Simulation summary

According to r2SCAN, HfZr2NiCu2Al3 [Amm2, orthorhombic] has a field gradient Vzz (Hf) of -17.2 ×10²¹ V/m², a field gradient's asymmetry (Hf) of 0.40, a quadrupole coupling size (Hf) of 1401 MHz, a highest NQR line (Hf) of 295 MHz, a field gradient Vzz (Zr) of -7.10 ×10²¹ V/m² and a field gradient's asymmetry (Zr) of 0.61.
At the r2SCAN level, LaPdZn6 [P4/mmm] shows a field gradient Vzz (La) of 4.86 ×10²¹ V/m², a field gradient's asymmetry (La) of 0.00, a quadrupole coupling size (La) of 24.2 MHz, a highest NQR line (La) of 5.19 MHz, a field gradient Vzz (Pd) of 1.14 ×10²¹ V/m² and a field gradient's asymmetry (Pd) of 0.00.
According to r2SCAN, LiBaScSe3 [Cmcm, orthorhombic] has a field gradient Vzz (Li) of -0.024 ×10²¹ V/m², a field gradient's asymmetry (Li) of 0.01, a quadrupole coupling size (Li) of 0.024 MHz, a highest NQR line (Li) of 0.012 MHz, a field gradient Vzz (Ba) of 2.11 ×10²¹ V/m² and a field gradient's asymmetry (Ba) of 0.32.
At the r2SCAN level, Y2Rh6BC [Fm-3m, cubic] shows a field gradient Vzz (Y) of 0.00 ×10²¹ V/m², a field gradient Vzz (Rh) of -1.49 ×10²¹ V/m², a field gradient's asymmetry (Rh) of 0.00, a field gradient Vzz (B) of 0.00 ×10²¹ V/m² and a field gradient Vzz (C) of 0.00 ×10²¹ V/m².
According to r2SCAN+U, PbGaNpCl6 [P-31c] has a field gradient Vzz (Cl) of -5.45 ×10²¹ V/m², a field gradient's asymmetry (Cl) of 0.47, a quadrupole coupling size (Cl) of 10.8 MHz and a highest NQR line (Cl) of 5.58 MHz.
At the r2SCAN level, MgPd8In2 [C2/m, monoclinic] shows a field gradient Vzz (Mg) of -0.33 ×10²¹ V/m², a field gradient's asymmetry (Mg) of 0.56, a quadrupole coupling size (Mg) of 1.61 MHz, a highest NQR line (Mg) of 0.457 MHz, a field gradient Vzz (In) of -4.70 ×10²¹ V/m² and a field gradient's asymmetry (In) of 0.41.
At the r2SCAN level, Ca2Ag2Zn [P4/mbm, tetragonal] shows a field gradient Vzz (Ca) of 1.46 ×10²¹ V/m², a field gradient's asymmetry (Ca) of 0.00, a quadrupole coupling size (Ca) of 1.44 MHz, a highest NQR line (Ca) of 0.309 MHz, a field gradient Vzz (Ag) of 6.26 ×10²¹ V/m² and a field gradient's asymmetry (Ag) of 0.39.
At the r2SCAN+rVV10 level, C17H17NO [P21] shows a field gradient Vzz (O) of -13.5 ×10²¹ V/m², a field gradient's asymmetry (O) of 0.58, a quadrupole coupling size (O) of 8.33 MHz, a highest NQR line (O) of 2.36 MHz, a field gradient Vzz (N) of -7.12 ×10²¹ V/m² and a field gradient's asymmetry (N) of 0.42.
At the r2SCAN level, LaFe2Al5 [Immm, orthorhombic] shows a field gradient Vzz (La) of 11.1 ×10²¹ V/m², a field gradient's asymmetry (La) of 0.08, a quadrupole coupling size (La) of 55.3 MHz, a highest NQR line (La) of 11.8 MHz, a field gradient Vzz (Fe) of 2.59 ×10²¹ V/m² and a field gradient's asymmetry (Fe) of 0.34.
At the r2SCAN level, Cm2CF2 [P-3m1, trigonal] shows a field gradient Vzz (C) of -0.161 ×10²¹ V/m², a field gradient's asymmetry (C) of 0.09, a field gradient Vzz (F) of 0.46 ×10²¹ V/m² and a field gradient's asymmetry (F) of 0.07.
At the r2SCAN level, La2RhPtIn4 [Amm2, orthorhombic] shows a field gradient Vzz (Rh) of 12.4 ×10²¹ V/m² and a field gradient's asymmetry (Rh) of 0.38.
According to r2SCAN, FePd14Al [P4/mmm, tetragonal] has a field gradient Vzz (Fe) of -2.17 ×10²¹ V/m², a field gradient's asymmetry (Fe) of 0.00, a field gradient Vzz (Al) of -0.40 ×10²¹ V/m², a field gradient's asymmetry (Al) of 0.00, a quadrupole coupling size (Al) of 1.43 MHz and a highest NQR line (Al) of 0.430 MHz.